DFT results

## Y2Rh3In5 [Cmc21]
r²SCAN+rVV10 results
computed VBM–CBM gap: 0.00 eV

## CdIn4As4Se [R3m]
HSE06 results
computed VBM–CBM gap: 0.44 eV

## Tl₃IrCl₆ [P2₁/c]
HSE06 results
computed VBM–CBM gap: 2.72 eV

## Mn₂Co₃Ga [Cmmm]
r²SCAN results
computed VBM–CBM gap: 0.00 eV

## InSb₃S₆ [R3m]
HSE06+D3 results
computed VBM–CBM gap: 0.82 eV

## Ti₄WC₅ [R3̄m]
r²SCAN results
computed VBM–CBM gap: 0.00 eV

## Bi₂OSe₂ [P4/nmm]
HSE06+D3 results
computed VBM–CBM gap: 1.02 eV

## BiScO₄ [P2/c]
DD-r²SCANH with spin-orbit coupling results
computed VBM–CBM gap: 3.09 eV